Simulation summary

At the harmonic transition-state theory on r2SCAN+rVV10//rev-vdW-DF2 level, the dissociation of Mo(NH₂)I₃* into MoI₃* and NH₂* on Mo/N-terminated β-Mo₂N(001) (remark: the same calculation in rev-vdW-DF2 missed its lab check on barriers; the program warned about an electronic state; close to its periodic image, so may depend on the cell's size; further bonds break past the saddle) shows a log10 of the forward rate constant in s⁻¹ (200 °C) of 0.1, a log10 of the forward rate constant in s⁻¹ (300 °C) of 2.4 and a log10 of the forward rate constant in s⁻¹ (400 °C) of 4.0.
At the transition-state theory on CCSD(T)//PBE0-D3(BJ) level, the gas-phase reaction SnH3(NiPr2) → SnH2 + HNiPr2 (remark: not checked against measurements) shows a log10 of the high-pressure rate constant in s⁻¹ (200 °C) of -6.4, a log10 of the high-pressure rate constant in s⁻¹ (300 °C) of -2.9 and a log10 of the high-pressure rate constant in s⁻¹ (400 °C) of -0.5.
According to r2SCAN+rVV10//rev-vdW-DF2, the reaction Rh(acac)(cod)* + O* → Rh(cyclo[CCH2CH2CHCHCH2CH2CH])(acac)* + OH* on Rh(211) (acac: acetylacetonate, cod: 1,5-cyclooctadiene) (remark: this method puts whole depositions too far uphill; the slab's lower magnetic state isn't used) has a reaction energy (each species adsorbed separately) of -1.22 eV.
At the DD-PBE0 level, fluorine substituting for oxygen in amorphous InGaZnO₄ with a low density of 5.53 g/cm³ (on a threefold-coordinated O site with Ga (1.81, 1.90 Å) and In (2.14 Å) neighbors in the pristine host) (remark: a learned potential made the glass; not checked against measurements; one site in one model; includes a lasting rearrangement of the glass) shows a transition level below conduction band (+1/-1) of -0.39 eV.
At the rev-vdW-DF2 level, CH₃C adsorbed on Mo(321) (1.11 nm² surface supercell) (remark: a forced packing, past saturation) shows a work function (13.5 per nm²) of 2.92 eV and a mean Bader charge per adsorbate (13.5 per nm²) of -0.74 e.
According to CCSD(T)//ωB97X-D3(BJ), the process e⁻ + WO₂(OH)₂ → WO₂(OH) + OH⁻ (dissociative attachment, gas phase) (remark: not checked against measurements) has a thermochemical threshold energy at 0 K of 3.31 eV.
At the rev-vdW-DF2//r2SCAN+rVV10 level, CF₂/hexagonal La₂O₃(0001) (clean) (coverage 0.83 per nm², reacted: split into CO (with O from the surface, on La) and 2 × F (on La), 2 C-F bonds opened) (remark: not checked against measurements; other products may be lower) shows a reactive adsorption energy from the gas (negative if exothermic) of -4.26 eV.
According to r2SCAN-D4//ωB97X-D3(BJ), the gas-phase silylation Rh(EtCp)(chd) + SiH4 → Rh(SiH3)(chd) + EtCpH (EtCpH: 1-ethylcyclopentadiene, chd: 1,3-cyclohexadiene) (remark: not checked against measurements; part of the path wasn't followed, so the barrier may be higher) has a transition-state enthalpy at 298 K (relative to the separated reactants, singlet path, step 1 of 2) of 111.4 kJ/mol.
At the RPBE//r2SCAN+rVV10 level, the reaction Hf* + 4 F* + 2 PMe3(g) → Hf vacancy + HfF4(PMe3)2(g) at a top Hf atom (originally bonded to 5 F and 1 O) on a-HfO₂ with 6.7 F/nm² (surface unit cell of 1.19 nm²) (remark: not checked against measurements; one patch of a glass that a learned potential made; the surface is metastable, as it has a lower form) shows an overall reaction energy per atom removed of 0.76 eV.
According to r2SCAN on HSE06 geometries, interstitial C in 4H-SiC (space group P63mc) (4H polytype, charge 0, spin 1, about Cs symmetry, nucleus: Si with 4 C at 1.78 to 1.88 Å, 2.56 Å from the atom with the most spin) has a net spin on the atom (in its Voronoi cell) of 0.073 electrons.
At the rev-vdW-DF2 level, TaBr₃_ad on N-term. ε-TaN(10-11) (remark: this method missed its lab check on binding energies) shows a harmonic free energy of adsorption at 10 Pa (200 °C) of -4.51 eV, a harmonic free energy of adsorption at 10 Pa (300 °C) of -4.20 eV and a harmonic free energy of adsorption at 10 Pa (400 °C) of -3.90 eV.
According to G0W0 from r2SCAN + r2SCAN relaxation energies, W on Ta's site in ferroelectric LiTaO3 (space group R3c) (remark: spin-orbit coupling matters here, and is left out; less sure for a partly filled d or f shell; the host's gap is unsure; not converged with the cell's size; not checked against measurements) has a transition level above valence band (+1/0) of 4.40 eV.
At the RPBE//r2SCAN+rVV10 level, the reaction Mg* + 2 HCl(g) + CO(g) → Mg vacancy holding 2 H + MgCl2(CO)(g) at a top Mg atom (originally bonded to 5 O) on (100)-oriented MgO with a clean surface (surface unit cell of 1.41 nm²) (remark: not checked against measurements) shows an overall reaction energy per atom removed of 0.48 eV.
At the PBEsol on rescaled r2SCAN geometries level, an isolated 1.23 nm thick (111) slab of cubic CoSi₂ (space group Fm-3m) (12 atomic layers thick, terminated on each side by Si 0.77 Å above the next Co plane before relaxation, ordered top-side H adsorption at 8.2×10¹⁴ atoms/cm², [10-1] transport at 300 K) (remark: not checked against measurements) shows a ballistic conductance per width of 11.3 G₀/nm, a ballistic conductance per cross-sectional area of 0.716 ×10¹⁵ S/m², a ratio to the bulk's ballistic conductance per area of 0.890, a ratio to the bulk's conductivity (at the same constant relaxation time) of 0.674 and a ratio to the clean film's ballistic conductance (along the same crystal direction) of 0.837.
According to PBEsol ΔSCF on r2SCAN+rVV10 geometries, an N atom (bonded to 2 Ru and Al of the surface) of adsorbed atomic N on clean (110)-oriented RuAl surface (θ = 1.00 nm⁻²) (remark: not checked against measurements) has a core-level N 1s binding-energy shift (relative to N bonded to 3 H in gaseous NH3, after adding the adsorbate-free surface's work function) of -3.53 eV.
According to B2GP-PLYP-D3(BJ)//ωB97X-D3(BJ), the gas-phase dissociative electron attachment e⁻ + V(SiH3)Cl3 → VCl3 + SiH3⁻ (remark: not checked against measurements; spin-contaminated) has a thermochemical threshold energy at 0 K of 0.08 eV.
At the r2SCAN+rVV10 level, CaZrO₃ in its perovskite form ((110) epitaxial film at a biaxial misfit strain of 0%, P-1 phase) (remark: not checked against measurements) shows a calculated band gap of 4.53 eV.
According to r2SCAN+rVV10, one Ar atom in a-SiOₓ (x = 1.75, Si₄₀O₇₀ model) (lowest-energy interstitial site of one cell, centre 3.17 Å from the nearest pristine host atom, shortest contact with the host Ar···O 3.24 Å, static configuration) (remark: the glass is a bond-switching model) has a harmonic wavenumber of the guest with the glass held still (highest mode) of 70 cm-1, a harmonic wavenumber of the guest with the glass held still (2nd highest mode) of 60 cm-1 and a harmonic wavenumber of the guest with the glass held still (3rd highest mode) of 50 cm-1.
According to DD-r2SCAN, the O vacancy complexed with an interstitial H atom (V_O–Hᵢ) in c-In₂O₃ (total magnetic moment 1 μB for q = +2 and 0 μB for q = +1, metastable configuration at q = +2) (remark: one charge is never the lowest (negative U); the pair isn't bound at some charges) has a mass-weighted displacement ΔQ between the charge states (+2/+1) of 4.49 amu^½ Å and a largest displacement of an atom between the charge states (+2/+1) of 1.72 Å.
At the rev-vdW-DF2 level, the reaction Ir(EtCp)(cod)* → Ir(EtCp)* + cod* on Ir(111) (cod: 1,5-cyclooctadiene) (remark: DFT didn't follow the whole path) shows a Ir-C distance in the transition state (breaking bond) of 2.33 Å, a magnitude of the transition state's imaginary frequency (rigid slab) of 165 cm-1, a net Bader charge on the adsorbate in the transition state of 0.49 e and a zero-point correction to the forward barrier of -0.19 eV.
According to PBE0-D3(BJ)//ωB97X-D3(BJ), gaseous [LiF]2 (name: lithium fluoride dimer) (remark: not checked against measurements) has a vertical ionization energy of 11.68 eV and an adiabatic ionization energy of 10.17 eV.
At the transition-state theory on optB88-vdW//r2SCAN+rVV10 level, tris(acetylacetonato)ruthenium adsorbed on a full inhibitor layer of bis(dimethylamino)dimethylsilane (bound by SiMe2(NMe2)2 + H* → SiC4H12N* + C2H7N; 2.1 per nm²) on non-crystalline SiO₂ with 4.1 surface OH groups per square nanometer (1.45 nm² surface unit cell, gas-phase pressure of 10 Pa) (remark: not checked against measurements; crowded by its periodic images; one patch of a glass that a learned potential made; the slab has a lower form; with estimated vibrations) shows a log10 of the equilibrium fractional coverage by the intact molecule, ignoring reactions (250 °C) of -4.6.
According to r2SCAN-D4/SMD//B3LYP-D4 with 12 explicit outer waters, the formation of [Ta(NO₂)(OH)₄(H₂O)] and H₂O from [TaO(OH)₃(H₂O)₂] and HNO₂ in aqueous solution (ligand, in any protonation state: nitrite) (remark: not checked against measurements, and ωB97M-V/SMD's mean absolute error on binding constants is 1.8 log units) has a log10 of the equilibrium constant at 25 °C of 3.2.
According to ωB97M-V/SMD//B3LYP-D4, the first transition state for cleavage of the Si-N bond in the silicon nitride cluster model Si(NH₂)₃-NHSiF₃ by aqueous OH⁻ (3 further explicit waters, etchant at 1 mol/L, associative path; at this point: Si-O forms and H transfer) has a Si-N Wiberg bond order (bond to the leaving group) of 0.62, an intrinsic atomic orbital charge on the central Si of 1.72 e, an intrinsic atomic orbital charge on the leaving N of -1.22 e and a Si-O Wiberg bond order (forming bond) of 0.22.
At the scalar-relativistic r2SCAN level, a free pair of neutral krypton and rhodium atoms (lowest state found, φ defined by V(r) = (Z_1Z_2e²/4πε_0r)φ(r)) (remark: not checked against measurements) shows a screening function (0.7 Å apart) of 0.0236, a screening function (0.8 Å apart) of 0.0167, a screening function (0.9 Å apart) of 0.0117, a screening function (1 Å apart) of 0.00804, a screening function (1.1 Å apart) of 0.00555 and a screening function (1.2 Å apart) of 0.00385.
According to r2SCAN+rVV10, O-deficient, Ga-doped monoclinic Hf₀.₅Zr₀.₅O₂ (P21/c), 6.25% of cation sites holding Ga and 1.56% of O sites empty for charge neutrality (ε_xx = ε_yy = +2% referred to the polar phase's (111) plane, this phase's own lowest-energy orientation, one SQS realization, Hf₁₅Zr₁₅Ga₂O₆₃) has an effective coordination number of O of 3.3 and a mean bond length of O of 2.115 Å.
According to RPBE on r2SCAN geometries, Ag diffusion via vacancies in tetragonal WSi₂ (space group I4/mmm) (W-substitutional, in a pair with V_W, rich limits at Δμ_i = 0 or zero vacancy formation energy, whichever is reached first, without other compounds) (remark: the same calculation in r2SCAN missed its lab check; may not be converged with the cell's size; an upper bound; diffusion in real samples may be far faster) has an activation energy of diffusion with equilibrium vacancies (W-rich) of 9.05 eV and an activation energy of diffusion with equilibrium vacancies (Si-rich) of 8.14 eV.
According to DD-PBE0 on HSE06 geometries, a vacancy of P in zinc-blende GaP (space group F-43m) (charge +2, spin 1/2, about C3v symmetry, nucleus: Ga with 3 P at 2.31 Å, with the most spin, mean of 3 alike) (remark: this charge is never the stable one; the isotropic part lacks core polarization) has an isotropic ⁶⁹Ga hyperfine coupling a of 62.7 MHz and an axial ⁶⁹Ga hyperfine coupling b (A∥ = a + 2b) of 29.8 MHz.
According to rev-vdW-DF2, an ordered monolayer of the phosphonic acid C2H7O3P (R-PO(OH)2 → RPO3H* + ½ H2, R = ethyl) on pristine (0001) facet of Ru (grafting density 3.97 molecules/nm², 1 per simulation cell) has a mean number of bonds to the surface of 3 per molecule and a mean bond length from the molecule's O to the surface's Ru of 2.25 Å.
According to binary-encounter-Bethe (BEB) theory on Hartree-Fock orbitals with an ωB97M-V threshold, gaseous IrOCl4 (name: tetrachlorooxoiridium) (remark: not checked against measurements; its ionization threshold is unsure; Hartree-Fock's electronic state may differ from DFT's) has a total electron-impact ionization cross section at 100 eV of 16.9 Å², a total electron-impact ionization cross section at 200 eV of 13.5 Å², a total electron-impact ionization cross section at 500 eV of 8.01 Å² and a total electron-impact ionization cross section at 1000 eV of 4.87 Å².
According to B2GP-PLYP-D3(BJ)//ωB97X-D3(BJ), the loss of H⁻ from AsHF₂ on gas-phase electron attachment to leave neutral AsF₂ (remark: not checked against measurements) has a thermochemical threshold energy at 0 K of 2.25 eV.
At the scalar-relativistic LDA level, a free pair of neutral scandium and rhenium atoms (lowest state found, impact parameter b = 0, vs. E_cm) (remark: not checked against measurements; lacks spin-orbit coupling, which matters here) shows a distance of closest approach (at 1 eV) of 1.583 Å, a distance of closest approach (at 3 eV) of 1.531 Å, a distance of closest approach (at 10 eV) of 1.419 Å, a distance of closest approach (at 30 eV) of 1.262 Å and a distance of closest approach (at 100 eV) of 1.045 Å.